DFT results

Cu2AlGaO4 (space group #164) by SevenNet-0+D3(BJ) (machine-learned potential) -> formation energy -1.75 eV/atom
GeSiCSn (space group #25) by PBEsol -> formation energy 0.42 eV/atom